Simulation summary

Within r²SCAN+U, NaTiCl2F2 [C2/c] is found to have a mean Bader charge (Na) of 0.91 e, a mean Bader charge (Ti) of 2.06 e, a mean Bader charge (Cl) of -0.72 e and a mean Bader charge (F) of -0.77 e.

(NH4)2ReI6 [P4/mnc] was studied in r²SCAN+rVV10, where its mean Bader charge (N) equals -1.13 e, its mean Bader charge (H) equals 0.48 e, its mean Bader charge (Re) equals 1.02 e and its mean Bader charge (I) equals -0.44 e.

Within r2SCAN, hexagonal RuCoNb [P6₃/mmc] is found to have a mean Bader charge (Nb) of 1.26 e, a mean Bader charge (Co) of -0.55 e and a mean Bader charge (Ru) of -0.71 e.

monoclinic PbZrP₂O₈ [C2/m] was studied in r2SCAN, where its mean Bader charge (Pb) equals 1.59 e, its mean Bader charge (Zr) equals 2.80 e, its mean Bader charge (P) equals 3.89 e and its mean Bader charge (O) equals -1.52 e.

monoclinic AmHF₁₀B₂ [P2₁/m] was studied in r2SCAN, where its mean Bader charge (Am) equals 2.43 e, its mean Bader charge (B) equals 2.53 e, its mean Bader charge (H) equals 0.77 e and its mean Bader charge (F) equals -0.83 e.

rhombohedral Al₇La₆ [R3̄m] was studied in r2SCAN, where its mean Bader charge (La) equals 0.74 e and its mean Bader charge (Al) equals -0.63 e.

triclinic C₂₂H₂₄N₆O₁₂Zn₂ [P1̄] was studied in r²SCAN+rVV10, where its mean Bader charge (N) equals -1.00 e, its mean Bader charge (H) equals 0.29 e, its mean Bader charge (Zn) equals 1.40 e, its mean Bader charge (C) equals 0.52 e and its mean Bader charge (O) equals -1.26 e.

Within r²SCAN+rVV10, orthorhombic C₂H₈Cl₂MnN₄O₂ [Iba2] is found to have a mean Bader charge (Mn) of 1.50 e, a mean Bader charge (C) of 2.04 e, a mean Bader charge (O) of -1.31 e, a mean Bader charge (N) of -1.32 e, a mean Bader charge (H) of 0.48 e and a mean Bader charge (Cl) of -0.76 e.